With r²SCAN+U, we obtain for Sr₂VO₄ in P2₁/c, #14 a highest spin moment in any atom-centred sphere of 0.69 Bohr magnetons and an energy of the lowest competing magnetic order relative to the lowest altermagnetic order of -1.0 meV per magnetic atom.
With r²SCAN, we obtain for Y2Zn3 in Cmcm an E_form of -0.40 eV/atom.
Calculations on Sr2GaAl3 in Pmm2 with r²SCAN yield a distance between the nearest gallium and aluminum atoms of 2.53 Å, a distance between nearest aluminum atoms of 2.58 Å, a distance between the nearest strontium and aluminum atoms of 3.49 Å and a distance between the nearest strontium and gallium atoms of 3.51 Å.
With r²SCAN, we obtain for PrAuIn in P6̄2m, #189 a number of electrons in occupied 5p states per In atom of 2.3 and a normalized first moment of the occupied In 5p projected density of states about E_F of -2.45 eV.
Calculations on Cu4Au4Al3 in I4/mmm with r²SCAN yield a plasma frequency of 6.44 eV, a root-mean-square Fermi velocity of 9.42 ×10⁵ m/s, a product of electrical resistivity ρ and carrier mean free path λ of 11.8 ×10⁻¹⁶ Ω m², a min. plasma freq. of 4.29 eV, a ħω_p (max) of 7.28 eV and a ρ × λ (best axis) of 9.35 ×10⁻¹⁶ Ω m².
With r²SCAN, we obtain for i-MAX Sc₂Mo₄Al₃C₃ a resistivity × MFP, worst axis of 29.8 ×10⁻¹⁶ Ω m².
With r²SCAN, we obtain for V₂CrNiIr₂Al₂ in P4̄m2, #115 an ε_2 at 0.5 eV excluding the intraband (Drude) term of 60, an ε_2 at 0.75 eV excluding the intraband (Drude) term of 35, an ε_2 at 1 eV excluding the intraband (Drude) term of 23, an ε_2 at 1.25 eV excluding the intraband (Drude) term of 20, an ε_2 at 1.5 eV excluding the intraband (Drude) term of 18 and an ε_2 at 2 eV excluding the intraband (Drude) term of 22.
With r²SCAN, we obtain for La₂Au₃Sn₆ in I4mm, #107 a real part ε_1 of the complex permittivity for 633 nm light of -2.3 and an imaginary permittivity ε″ at 633 nm of 22.
With r²SCAN, we obtain for the 193Ir Mössbauer effect in CrRuIr₂ in P4/mmm, #123 an iridium isomer shift referenced to metallic iridium of 1.00 mm/s.
Calculations on Ba₃Zn₂Si₄ in C2/m, #12 with r²SCAN yield an avg. Bader charge (Ba) of 1.21 e, an avg. Bader charge (Zn) of -0.17 e and an avg. Bader charge (Si) of -0.82 e.
Calculations on KAgF5 in C2/m with r²SCAN yield a σ_abs/V for a small spherical nanoparticle in water at λ = 400–700 nm of 33 μm²/μm³ and a σ_abs/V for a small spherical nanoparticle in water at λ = 700–1350 nm of 2.2 μm²/μm³.
With r²SCAN, we obtain for ScPtB₄ in Pbam, #55 a number of electrons in occupied 3d states per Sc atom of 1.8, a normalized first moment of the occupied Sc 3d projected density of states about E_F of -3.64 eV, a number of electrons in occupied 5d states per Pt atom of 8.5, a normalized first moment of the occupied Pt 5d projected density of states about E_F of -5.35 eV, a number of electrons in occupied 2p states per B atom of 2.6 and a normalized first moment of the occupied B 2p projected density of states about E_F of -5.44 eV.
With r²SCAN, we obtain for SrThF₆ in Fm3̄m, #225 an electron effective mass m* of 0.68 m_0.
Calculations on BaCuF₆ in P1̄, #2 with r²SCAN yield an avg. Bader charge (Ba) of 1.79 e, an avg. Bader charge (Cu) of 1.83 e and an avg. Bader charge (F) of -0.60 e.
With r²SCAN, we obtain for Ca3Cu2Au4 in C2/m a stiffness matrix element C46 of 0.1 GPa.
Calculations on C₁₆H₉F₄IN₄O in P1̄, #2 with r²SCAN+rVV10 yield an electric field gradient V_zz at O of 15.4 ×10²¹ V/m², an oxygen electric field gradient (EFG) asymmetry parameter of 0.38, an unsigned quadrupole coupling constant (QCC) of O of 9.53 MHz, a highest O NQR frequency of 2.78 MHz, an electric field gradient V_zz at I of 130 ×10²¹ V/m² and an iodine electric field gradient (EFG) asymmetry parameter of 0.07.